formula & symmetry & functional & elastic shear modulus [GPa] & elastic modulus (E) [GPa] \\
\hline
orthorhombic CrWO4 & Cmmm, No. 65 & r2SCAN & 118 & 304 \\
orthorhombic Tm3B5O12 & Pmna, No. 53 & PBEsol & 120 & 301 \\